Formula; Symmetry; Theory; Remark; K/μ; Speed of longitudinal sound waves [km s⁻¹]; Transverse sound velocity [km s⁻¹]; Debye sound velocity v_D [km s⁻¹]; θ_D [K]; Minimal lattice thermal conductivity (k_min) [W/m-K]
Ti2VCu; P4/mmm; r²SCAN; metallic, and in good metals electrons carry most of the heat; 2.67; 5.74; 2.87; 3.22; 388; 1.0
cupric molybdate; P-1; r²SCAN; -; 2.38; 5.07; 2.63; 2.94; 375; 1.1
La3CoGa; C2/m; r²SCAN; metallic, and in good metals electrons carry most of the heat; 2.63; 2.99; 1.50; 1.69; 167; 0.37
Ca2PtCu3Ge4; P-4m2; r²SCAN; metallic, and in good metals electrons carry most of the heat; 3.22; 4.27; 2.00; 2.26; 258; 0.68
Ca2PtRuO6; C2/m; r²SCAN; -; 3.28; 6.25; 2.91; 3.28; 430; 1.3
YScAg6; C2/m; r²SCAN; metallic, and in good metals electrons carry most of the heat; 3.17; 3.90; 1.84; 2.07; 231; 0.59
MnPS; Pmn21; r²SCAN; metallic, and in good metals electrons carry most of the heat; 1.53; 5.54; 3.27; 3.63; 416; 1.0
Zr5SnP2; I4/mcm; r²SCAN; metallic, and in good metals electrons carry most of the heat; 1.67; 5.91; 3.41; 3.79; 418; 0.97
ErCu2Si2; I4/mmm; r²SCAN; metallic, and in good metals electrons carry most of the heat; 1.60; 5.56; 3.25; 3.60; 432; 1.1
C6H6O2S; P21/c; r2SCAN+rVV10; -; 2.12; 3.81; 2.05; 2.29; 316; 0.95
MnTi2Te6; P-3m1; r2SCAN+rVV10; metallic, and in good metals electrons carry most of the heat; 1.86; 2.87; 1.61; 1.79; 177; 0.37
CsRbCu2S2; P21/m; r2SCAN+rVV10; -; 2.68; 2.90; 1.45; 1.63; 154; 0.33
YTi4Ru5; P4/mmm; r²SCAN; metallic, and in good metals electrons carry most of the heat; 2.10; 6.15; 3.32; 3.70; 443; 1.1
MnCr2Se4; Fd-3m; r²SCAN; -; 2.56; 4.68; 2.37; 2.66; 284; 0.68
SrTe3O8; P42/m; r²SCAN; -; 3.25; 4.70; 2.19; 2.47; 310; 0.90
BaRh2Ge4S6; Pbca; r²SCAN; -; 1.61; 5.26; 3.07; 3.40; 373; 0.86